Calculated properties

According to WC, AlCsSe$_2$ in C2/c, monoclinic has a hole mass (harmonic mean over directions) of 1.525 m_e.

According to PBEsol, Ca2GdYLi4Pb4 in C2/m has a volume of 24.4 Å³ per atom.

At the WC level, the Cd$_\text{Pd}$ defect (next to 5 Pd and 5 Ti) in Pd$_5$Ti$_3$ in P4/mmm, tetragonal (20% Cd) shows a density of states within about 0.4 eV of the Fermi level of 0.934 states/eV per atom.

According to N12, the (11-20) surface plane of WCoP$_2$ in P6$_3$/mmc, hexagonal (8.2 Å film) has a density of states within about 0.2 eV of the Fermi level of 0.672 states/eV per atom.

At the SevenNet-0 (machine-learned potential) level, SrCaHfBiO6 in Cm shows a volume of 14.7 Å³ per atom.

According to optB86b-vdW, the (11-20) surface plane of AuLiH$_2$ in R-3m, rhombohedral (4.7 Å film) has a computed band gap of 1.81 eV.

At the HISS level, In$_2$AgAuNi in P3m1, trigonal shows a computed band gap of 0.00 eV.

At the r2SCAN+D3(BJ) level, a freestanding sheet of Al$_2$Si$_2$P$_3$Br$_3$ in P31m, trigonal (2 layers) (remark: doubtful) shows an ionization potential of 6.37 eV.

According to r2SCAN, the Ga$_\text{Au}$ defect (4-fold site) in Au$_3$Ni$_3$Te$_8$ in R-3m, rhombohedral (1 in 6) has a substitution energy of -0.20 eV.

At the r2SCAN level, the (001) surface plane of Pd$_2$Pt$_3$Fe$_4$ in C2/m, monoclinic (7.7 Å film) shows a mean distance to the nearest neighbour of 2.505 Å, a distance between the film's outermost nuclei of 6.287 Å and a shortest distance between two atoms of 2.448 Å.

At the r2SCAN level, Ga substituting for Si (site 2 of 2) in CaZrMn4Si4 in P4/mmm (1 in 16) shows a density of states within about 0.4 eV of the Fermi level of 0.485 states/eV per atom, a net spin moment of the cell of 37.5 μB and a largest spin moment on one atom of 2.708 μB.

At the r2SCAN level, the neutral Nb$_\text{Ni}$ defect in Ni$_3$Nb$_2$Si in P6$_3$/mmc, hexagonal (36-atom cell) shows a density of states within about 0.4 eV of the Fermi level of 1.071 states/eV per atom.

According to r2SCAN, Ce substituting for Ti in Ti3Sn in Pm-3m (1 in 24) has a substitution energy of 0.56 eV.

According to rVV10, the Nb$_\text{Zr}$ defect (site 2 of 3) in Zr$_3$S$_2$Te$_4$ in P3m1, trigonal (1 in 12) (remark: doubtful) has a density of states within about 0.4 eV of the Fermi level of 0.393 states/eV per atom.

According to PET-OMat-S (machine-learned potential), Zn$_2$Sr$_3$Ba in C2/m, monoclinic has a shear modulus (Hill average) of 7.52 GPa, a Young's modulus (Hill average) of 19.36 GPa, a Poisson's ratio (Hill average) of 0.288, a longitudinal speed of sound in a polycrystal of 2.681 km/s, a transverse speed of sound in a polycrystal of 1.463 km/s and an elastic Debye temperature of 139.9 K.

According to PBEsol, WC-type ZrSe has a shear modulus (Hill average) of 80.55 GPa, a Young's modulus (Hill average) of 200.6 GPa, an elastic constant C11 of 190.8 GPa, an elastic constant C12 of 78.70 GPa, an elastic constant C13 of 102.3 GPa and an elastic constant C33 of 251.7 GPa.